Computed values

Crystal; Symmetry; System; Method; Remark; E_f [eV atom⁻¹]
Hf3Ni2Pt4Zr3; #2; 2 + 2 superlattice; SevenNet-l3i5 (machine-learned potential); -; -0.91
Rh6IrPt; P4/nmm; 2 + 2 superlattice; DFT-r2SCAN; -; -0.02
SrY2H8; P4/mmm; -; rSCAN; doubtful: it includes the strain energy of another functional's geometry; -0.51
AgAsIn3SbSe2; #25; 3 + 3 superlattice; DFT-r2SCAN; -; -0.40